Computed values

[r²SCAN] fcc Ir, V_Ir⁰ center, 27 atoms per supercell: density of states within about 0.4 eV of the Fermi level = 0.976 states/eV per atom
[HSE06] MnWO4 [P2/c], (001) surface, 7.5 Å film: electron affinity = 4.06 eV
[LDA] 1T-HfSe2 [P-3m1, #164], nanosheet, 4L: electron affinity = 5.41 eV
[PET-OMat-S (machine-learned potential)] GeSi3C3Sn [P3m1], (11-20) surface, 6.8 Å film: surface energy = 0.93 J/m2